{"formula": "Ru2GeSi", "sg": "P4/mmm", "case": "-2% biaxial strain in the (110) plane", "xc": "revTPSS", "density of states within about 0.2 eV of the Fermi level [states/eV per atom]": 0.151}